rutile TiO2 (space group P42/mnm), Sn on Ti's site
functional: DD-RSH-CAM
remark: not converged with the cell's size
transition level above valence band (+1/0): 0.70 eV
transition level below conduction band (+1/0): 3.38 eV

CNH(ads) → NH(ads) + C(ads) on Ni(111)
functional: rev-vdW-DF2
C-N distance in the transition state (breaking bond): 1.85 Å
magnitude of the transition state's imaginary frequency (rigid slab): 532 cm-1
net Bader charge on the adsorbate in the transition state: -0.90 e
zero-point correction to the forward barrier: 0.00 eV

isolated Cu adatom at a close-packed step edge of Mo(110)
functional: r2SCAN+rVV10
remark: the slab's magnetism may be an artefact
distance to the nearest Mo atom (at the step's foot): 2.46 Å
Bader charge (at the step's foot): -0.34 e
magnitude of its Hirshfeld spin moment (at the step's foot): 0.00 μB

non-crystalline In-Ga oxide of metal composition In:Ga = 3:1, O atom (neighbours Ga at 1.82 Å (which has 4 O), In at 2.19 Å (6 O), In at 2.31 Å (6 O), In at 2.41 Å (6 O)), pristine, quenched model 3, 1 eV broadening, energies calibrated against the measured ZnO peak
functional: LAK with a full core hole on r2SCAN geometries
remark: such values missed their lab check; a learned potential made the glass
onset of the O K-edge absorption (where the cross-section reaches 0.25 Mb): 532.24 eV
centroid of the O K-edge absorption (over 528 to 548 eV): 538.07 eV
peak energy of the O K-edge absorption (1st of 4 peaks): 534.0 eV
peak energy of the O K-edge absorption (2nd of 4 peaks): 536.2 eV
peak energy of the O K-edge absorption (3rd of 4 peaks): 538.8 eV
peak energy of the O K-edge absorption (4th of 4 peaks): 541.2 eV

RhAl (space group Pm-3m), randomly placed Cu atoms on Al sites, 11.8 per 100 lattice sites, or 24% of the Al sites, atoms at rest, averaged over directions
functional: LDA + Kubo-Greenwood on PBEsol geometries
remark: not checked against measurements
residual resistivity: 39.3 μΩ cm
residual resistivity per defect concentration: 3.3 μΩ cm per % of sites

Ag substituting for Ta in amorphous Ta₄N, mean across local environments, one per site
functional: RPBE on r2SCAN geometries
remark: not checked against measurements; a learned potential made the glass; sites were chosen for an easy hop of the host's atom
binding energy to a neighbouring Ta vacancy (positive if they attract): 0.20 eV

electron-attachment-induced cleavage of vapor-phase PO₂Cl into neutral PO₂ and the atomic chlorine anion
functional: ωB97M-V//ωB97X-D3(BJ)
remark: not checked against measurements
thermochemical threshold energy at 0 K: -0.09 eV

carbon (space group Fd-3m), substitutional vanadium, lowest-energy structure taken separately for each charge
functional: r2SCAN
lowest principal value of the elastic dipole (positive if it expands the crystal) (charge +1, Fermi level at the valence band top): 8.9 eV
middle principal value of the elastic dipole (positive if it expands the crystal) (charge +1, Fermi level at the valence band top): 37.1 eV
highest principal value of the elastic dipole (positive if it expands the crystal) (charge +1, Fermi level at the valence band top): 37.1 eV

complex of H with a Si dangling bond (three Si neighbors) in the vicinity of the Si(001)/HfO₂ interface, 0.6 Å beneath the top (001) surface of Si in contact with HfO₂, interface 1
functional: HSE06
remark: one site in one model; a lower structure may be missing; this method missed its lab check
binding energy (positive if bound) relative to a free H atom (charge 0 before and after): 3.29 eV
binding energy (positive if bound) relative to a free H atom (Fermi level at mid-gap of Si): 3.29 eV
binding energy (positive if bound) relative to a free H atom (Fermi level at the CBM of Si): 3.02 eV

Bi on S's site in free-standing monolayer 1T-SnS2
functional: dielectric-dependent range-separated hybrid r2SCAN
remark: a further charge may be stable
most stable charge with Fermi level in mid gap: 1 e
highest stable charge: 2 e
lowest stable charge: -1 e

electron-attachment-induced cleavage of vapor-phase PtOCl₂ into neutral PtCl₂ and the atomic oxygen anion
functional: PBE0-D3(BJ)//ωB97X-D3(BJ)
remark: not checked against measurements; a ground state's spin is unsure
thermochemical threshold energy at 0 K: 1.16 eV

Ag(100)
functional: PBEsol
work function: 4.39 eV

w-indium mononitride, ruthenium dopant on an indium site (Ru_In)
functional: r2SCAN
Bader charge of the Ru atom (defect charge +3): 1.61 e
Bader charge of the Ru atom (defect charge +2): 1.47 e

bond scission of adsorbed PtO₂ that gives PtO* and O* on platinum (111)
functional: harmonic transition-state theory on optB88-vdW//rev-vdW-DF2
remark: the same calculation in rev-vdW-DF2 missed its lab check on barriers
log10 of the forward rate constant in s⁻¹ (200 °C): 1.5
log10 of the forward rate constant in s⁻¹ (300 °C): 3.5
log10 of the forward rate constant in s⁻¹ (400 °C): 5.0
log10 of the backward rate constant in s⁻¹ (300 °C, per site at unit coverages): 4.5
log10 of the reaction probability per collision from the gas (300 °C): 0.0

aqueous conversion of [TiO(C2H3O2)(H2O)4]⁺ (distorted pentagonal bipyramidal, singlet, ligand bound by 2 carboxyl O) to [TiO(C2H4O2)(OH)(H2O)3]⁺ (octahedral, singlet, ligand bound by 1 carboxyl O, protonated at carboxyl O), balanced by liquid water; ligand, in any protonation state: acetate
functional: PBE0-D3(BJ)/SMD//B3LYP-D4 with no outer waters
remark: not checked against measurements
standard Gibbs energy change at 25 °C: 0.4 kJ/mol

the reaction Al(C2H5)* + H* → Al* + C2H6* on Al/Ir-terminated IrAl(110)
functional: RPBE//rev-vdW-DF2
remark: this method puts whole depositions too far uphill
reaction energy (each species adsorbed separately): 0.85 eV

a-InGaZnO₄ (cooling rate 3 K/ps), Ga atom (bonded to 4 O; 3.10 Å from the defect) at an O vacancy holding one H (charge +1; as H on metal; the missing O was bonded to 1 In, 1 Ga and 2 Zn; nearest metals Zn at 1.8 Å, In at 2.2 Å, Zn at 2.3 Å, Zn at 3.0 Å and Ga at 3.1 Å)
functional: LAK on r2SCAN geometries
remark: such values missed their lab check; a learned potential made the glass
quadrupole coupling C_Q of ⁷¹Ga: -21.2 MHz

amorphous In-Ga-Zn oxide (In:Ga:Zn = 2:1:3), O atom (bonded to 2 In, 1 Ga and 1 Zn; 3.07 Å from the defect) at an O vacancy holding two H (charge 0; as two H on metals; the missing O was bonded to 1 In, 1 Ga and 2 Zn; nearest metals Ga at 1.9 Å, Zn at 2.1 Å, Zn at 2.1 Å, In at 2.4 Å and Zn at 3.3 Å)
functional: LAK on r2SCAN geometries
remark: such values missed their lab check; a learned potential made the glass
quadrupole coupling C_Q of ¹⁷O: -1.30 MHz

amorphous In-Ga oxide (In:Ga = 1:5), O atom (neighbours Ga at 1.89 Å (which has 4 O), Ga at 1.96 Å (5 O), Ga at 2.07 Å (5 O); 2.37 Å from the defect) at an O vacancy (charge +1; the missing O was bonded to 3 Ga; nearest metals Ga at 1.5 Å, Ga at 1.9 Å, Ga at 2.1 Å, Ga at 3.2 Å and Ga at 3.5 Å)
functional: HSE06 on r2SCAN geometries
remark: not checked against measurements; a learned potential made the glass; this form is never the stable one in HSE06
isotropic ¹⁷O hyperfine coupling: -63.7 MHz
principal ¹⁷O hyperfine value (smallest in size): -47.7 MHz
principal ¹⁷O hyperfine value (middle in size): -48.0 MHz
principal ¹⁷O hyperfine value (largest in size): -95.2 MHz

rutile-structured TiO₂ with Ti-site co-substitution of 1 Al and 1 Ta per 8-f.u. supercell, coherent epitaxial (101) film on IrO₂, most stable of the arrangements tested, P1 structure
functional: PBEsol
remark: not checked against measurements; for one orientation of the dopants
lowest zone-center optical phonon (24-atom cell, no LO-TO splitting): 46 cm-1
highest zone-center optical phonon (24-atom cell, no LO-TO splitting): 850 cm-1

amorphous Ga2O3, Ga atom (neighbours O at 1.88, 1.94, 2.08 and 2.31 Å; nearest metal Ga at 2.99 Å; 1.89 Å from the defect) with the most spin in its sphere at an O vacancy (charge +1; the missing O was bonded to 3 Ga; nearest metals Ga at 1.9 Å, Ga at 2.3 Å, Ga at 2.9 Å, Ga at 3.2 Å and Ga at 3.5 Å)
functional: HSE06 on r2SCAN geometries
remark: not checked against measurements; a learned potential made the glass; this method's Ga and In couplings were 30 to 70% too small in two measured radicals; the isotropic part lacks core polarization; this form is never the stable one in HSE06
isotropic ⁶⁹Ga hyperfine coupling: 4163 MHz
principal ⁶⁹Ga hyperfine value (smallest in size): 4085 MHz
principal ⁶⁹Ga hyperfine value (middle in size): 4086 MHz
principal ⁶⁹Ga hyperfine value (largest in size): 4320 MHz

amorphous InGaZnO_x (In/Ga/Zn molar ratio 10/1/1), In atom (bonded to 5 O; 3.13 Å from the defect) at an O vacancy (charge 0; the missing O was bonded to 2 In and 1 Ga; nearest metals Ga at 1.8 Å, In at 2.1 Å, In at 2.6 Å, In at 3.1 Å and In at 3.2 Å)
functional: r2SCAN
remark: not checked against measurements; a learned potential made the glass; it may ionize in a larger cell; with the core hole its sign may differ
initial-state In 1s binding-energy shift (relative to its element's mean in the defect-free film): -0.20 eV
initial-state In 1s binding-energy shift (relative to the same atom without the defect): 0.07 eV

clean Ru(0001), surface Ru atom (bonded to 9 Ru, and to F of the adsorbate; level with the adsorbate-free surface's top heavy atom; one of 8 alike) beside the adsorbed product of the step WF5* → WF4* + F* (earlier: WF6 dissociates at its bond to F), adsorbed at a surface density of 0.99 × 10¹⁴ per cm²
functional: r2SCAN on r2SCAN+rVV10 geometries
remark: the product may have lower forms
Bader charge of Ru (ground state): 0.12 e
Bader charge of Ru (with the core hole, counting its charge): -0.16 e
range of the initial-state Ru 3d5/2 shifts over the like atoms (highest less lowest): 0.06 eV

Al-Mo compound Al₈Mo₃ (space group C2/m), interstitial aluminum (Alᵢ), beta = 101°
functional: RPBE + dilute-defect thermodynamics
remark: not checked against measurements; a host atom left its site as it relaxed; may not be converged with the cell's size
effective formation energy at low temperature (stoichiometric crystal): 3.50 eV

a-SiO₂ with 4.1 OH/nm², reaction O-H* + O-SiHCl2* → (O)2SiHCl* + HCl (later ligand exchange; following O-H* + SiHCl3 → O-SiHCl2* + HCl; the grafted Si is bonded to one O of the surface), surface supercell of 1.45 nm²
functional: RPBE//r2SCAN+rVV10
remark: r2SCAN+rVV10 missed its lab check on barriers; one patch of a glass that a learned potential made
activation barrier: 1.13 eV
reverse barrier (from the adsorbed products): 1.04 eV
overall barrier (largest rise from any state to a later one, desorption included): 1.18 eV

iridium (space group Fm-3m), freestanding [100]-oriented nanowire, 0.84 nm in diameter,, 15-atom repeat unit, axial transport at 300 K
functional: PBEsol + non-self-consistent spin-orbit coupling on rescaled r2SCAN geometries
remark: not checked against measurements; the relaxation wasn't fully converged; functionals differ widely on its moments
ballistic conductance: 5.25 G₀
ballistic conductance per cross-sectional area: 0.738 ×10¹⁵ S/m²
ratio to the bulk's ballistic conductance per area: 0.379
ratio to the bulk's conductivity (at the same constant relaxation time): 0.0813

2×1-reconstructed clean Ge(001), reaction H2O(g) → OH* + H* (dissociative adsorption) at neighbouring atoms of two dimers in one row (bare Ge and bare Ge), surface supercell of 2.56 nm²
functional: transition-state theory on RPBE//r2SCAN+rVV10
remark: r2SCAN+rVV10 missed its lab check on barriers
log10 of the rate of crossing the barrier in s⁻¹ (from the gas at 1 Torr, per free site, 300 °C): -3.4
log10 of the rate of crossing the barrier in s⁻¹ (from the gas at 1 Torr, per free site, 400 °C): -2.6
log10 of the rate of crossing the barrier in s⁻¹ (from the gas at 1 Torr, per free site, 500 °C): -2.0

isolated neutral Na–Ba diatomic system, lowest potential curve found, separated-atom asymptote set to zero
functional: scalar-relativistic LDA
remark: not checked against measurements
interaction energy (1.1 Å apart): 73.04 eV
interaction energy (1.2 Å apart): 51.98 eV
interaction energy (1.3 Å apart): 37.69 eV
interaction energy (1.4 Å apart): 27.51 eV
interaction energy (1.5 Å apart): 20.11 eV
interaction energy (1.6 Å apart): 14.55 eV

C at the asymmetric 35.4° grain boundary (1 -4 1)/(-11 -4 5) (Σ27) in L12 Al3Sc, lowest arrangement found, 1.88 solute atoms per nm²
functional: r2SCAN
remark: not checked against measurements
segregation energy from its most stable site in bulk Al3Sc (negative if bound) (mean per solute atom): -1.02 eV

hydroxylated monoclinic HfO₂(-111) slab carrying 2.3 terminal OH groups, 2.3 bridging OH groups and 2.3 H₂O molecules per square nanometer, band of the Hf-O stretch of OH bonded to Hf (3 modes per cell), simulation cell of 1.3 nm²
functional: rev-vdW-DF2
mean length of the stretching bonds: 2.107 Å

gas-phase dissociative electron attachment e⁻ + SeHEt → SeH⁻ + C2H5
functional: PBE0-D3(BJ)//ωB97X-D3(BJ)
remark: not checked against measurements
thermochemical threshold energy at 0 K: 0.50 eV

aqueous cleavage of the B-O bond of B(OH)2-OSi(OH)3 (a cluster model of borosilicate glass) by HF with acetic acid, associative route in 1 M pre-associated etchant with 3 extra explicit solvent waters
functional: LC-ωPBE-D3(BJ)/SMD//B3LYP-D4
remark: this method missed its lab check
Gibbs energy of the reactant complex relative to the separated reactants (25 °C): 14.5 kJ/mol
Gibbs energy of the first transition state relative to the separated reactants (B-F forms, 25 °C): 43.1 kJ/mol
Gibbs energy of the first intermediate relative to the separated reactants (adduct, 25 °C): 20.5 kJ/mol
Gibbs energy of the second intermediate relative to the separated reactants (adduct, 25 °C): 7.7 kJ/mol
Gibbs energy of the third transition state relative to the separated reactants (2 H transfers, 25 °C): 21.5 kJ/mol
Gibbs energy of the third intermediate relative to the separated reactants (adduct, 25 °C): 26.3 kJ/mol